Computed values

formula & space group & case & functional & remark & result \\
\hline
monoclinic Cd$_2$Ge$_2$AsP$_3$ & C2 & Sb at the Ge position (SbGe) & r²SCAN, against HSE06's band edges & - & donor depth below E$_c$ 0.08 eV; depth of the defect's deepest level from the nearer band edge 0.08 eV \\
orthorhombic silver indium sulfide AgInS$_2$ & Pna2$_1$ & interstitial N atom (N$_\text{i}$) & r²SCAN, against HSE06's band edges & - & donor depth below E$_c$ 0.96 eV; depth of the defect's deepest level from the nearer band edge 0.64 eV \\
realgar (As4S4) & P21/c & interstitial Br & r²SCAN+rVV10, against HSE06's band edges & - & donor depth below E$_c$ 1.29 eV; acceptor charge transition level referenced to the VBM 0.96 eV; depth of the defect's deepest level from the nearer band edge 0.96 eV \\
alacranite (As$_8$S$_9$) & - & Si at the As position (SiAs) & r²SCAN+rVV10, against HSE06's band edges & - & donor depth below E$_c$ 1.85 eV; acceptor charge transition level referenced to the VBM 1.41 eV; depth of the defect's deepest level from the nearer band edge 0.98 eV; photon energy ħω_max at the maximum of the defect emission band 0.93 eV; classical barrier for nonradiative carrier capture 0.44 eV \\
In4GeS4 & Pa-3 & interstitial Cd & r²SCAN, against HSE06's band edges & - & donor depth below E$_c$ 0.27 eV; depth of the defect's deepest level from the nearer band edge 0.27 eV \\
MgIn2SnAs4 & I-42m & Tl on Mg's site & a hydrogen-like model (on r²SCAN+rVV10's band mass) & a hydrogen-like estimate & donor depth below E$_c$ 0.01 eV; depth of the defect's deepest level from the nearer band edge 0.01 eV \\
trigonal dysprosium oxide Dy$_2$O$_3$ & P-3m1 & interstitial C atom (C$_\text{i}$) & r²SCAN, against HSE06's band edges & 4f levels left out & donor depth below E$_c$ 3.15 eV; acceptor charge transition level referenced to the VBM 3.70 eV; depth of the defect's deepest level from the nearer band edge 2.60 eV \\
Al2AsP & P-4m2 & interstitial H & r²SCAN, against HSE06's band edges & - & donor depth below E$_c$ 0.77 eV; depth of the defect's deepest level from the nearer band edge 0.77 eV; acceptor charge transition level referenced to the VBM 1.15 eV; E$_f$(H_i⁺, E$_F$ = E$_{VBM}$) 0.90 eV \\
tetragonal silver indium gallium selenide Ag$_3$InGa$_2$Se$_6$ & I-4 & interstitial F atom (F$_\text{i}$) & r²SCAN+rVV10, against HSE06's band edges & - & donor depth below E$_c$ 1.13 eV; acceptor charge transition level referenced to the VBM 0.14 eV; depth of the defect's deepest level from the nearer band edge 0.14 eV \\
tetragonal silver cadmium aluminum telluride AgCd$_2$AlTe$_4$ & I-42m & Ge at the Te position (GeTe) & r²SCAN+rVV10, against HSE06's band edges & - & donor depth below E$_c$ 1.55 eV; acceptor charge transition level referenced to the VBM 0.70 eV; depth of the defect's deepest level from the nearer band edge 0.70 eV \\
nordenskiöldine (CaSn(BO$_3$)$_2$) & - & interstitial F atom (F$_\text{i}$) & r²SCAN, against HSE06's band edges & - & donor depth below E$_c$ 4.74 eV \\
SiO2 & Ibam & V on Si's site & r²SCAN, against HSE06's band edges & - & donor depth below E$_c$ 4.40 eV; acceptor charge transition level referenced to the VBM 5.28 eV; depth of the defect's deepest level from the nearer band edge 3.22 eV; photon energy ħω_max at the maximum of the defect emission band 3.30 eV; classical barrier for nonradiative carrier capture 2.46 eV \\
gallium nitride GaN & - & Si at the N position (SiN) & r²SCAN, against HSE06's band edges & - & donor depth below E$_c$ 1.94 eV; acceptor charge transition level referenced to the VBM 1.82 eV; depth of the defect's deepest level from the nearer band edge 1.38 eV \\
trigonal Te & P3$_1$21 & interstitial Na atom (Na$_\text{i}$) & a hydrogen-like model (on r²SCAN+rVV10's band mass) & a hydrogen-like estimate & donor depth below E$_c$ 0.00 eV; depth of the defect's deepest level from the nearer band edge 0.00 eV \\
zinc-blende InP & F-43m & interstitial H & r²SCAN, against HSE06's band edges & - & donor depth below E$_c$ 0.19 eV; depth of the defect's deepest level from the nearer band edge 0.19 eV; acceptor charge transition level referenced to the VBM 1.16 eV; E$_f$(H_i⁺, E$_F$ = E$_{VBM}$) 1.07 eV \\
rhombohedral As$_2$Te$_2$Se & R-3m & interstitial C atom (C$_\text{i}$) & r²SCAN+rVV10, against HSE06's band edges & relaxed again to a volume 8% larger than its try's & donor depth below E$_c$ 0.51 eV; acceptor charge transition level referenced to the VBM 0.31 eV; depth of the defect's deepest level from the nearer band edge 0.31 eV \\